First-principles data

formula & symmetry & case & functional & remark & result \\
\hline
NbMoAl6 & P4/mmm & -4.5% uniaxial strain along [001], other dimensions held & WC & - & near-Fermi-level density of states (DOS, window half-width ≈ 0.2 eV) 0.487 states/eV per atom \\
W5AlN6 & P3m1 & - & r2SCAN & doubtful: two programs disagree under PBEsol & formation enthalpy -0.34 eV/atom \\
In2Al3N3P2 & R3m & on the lattice of Ga2Al3N3P2 & vdW-DF-cx & - & near-Fermi-level density of states (DOS, window half-width ≈ 0.2 eV) 0.106 states/eV per atom \\
CoPdAu2Sn4 & C2/m & -0.8% biaxial strain in the (100) plane & PBEsol & - & near-Fermi-level density of states (DOS, window half-width ≈ 0.2 eV) 0.520 states/eV per atom; strain energy 1.494 meV/atom; avg. in-plane stress (+ = tension) -1.464 GPa \\
SnSe & I4/m & -1.6% biaxial strain in the (001) plane & PBEsol & - & electron band mass 0.39 m_0 \\
In5AlP2As4 & P4mm & +2% uniaxial strain along [110] & PBEsol & - & V/N 21.5 Å^3/atom \\
C3H6MoN2O6 & P21/m & at 4.5 GPa & GW (G0W0@r²SCAN) & - & calculated Eg (direct) 4.957 eV \\
CH3GeNO & Pnma & at 6 GPa & HSE06+BSE & - & binding energy of the first direct exciton 1.599 eV; photon energy of the first optically allowed exciton resonance 5.340 eV; index of refraction at 589 nm (excitons included) 1.902 \\